Computed values

Formula; Symmetry; Theory; Remark; Computed band gap Eg [eV]
nickel tantalate (NiTa2O6); Cmmm, no. 65; PBEsol+U; not the ground state; 1.65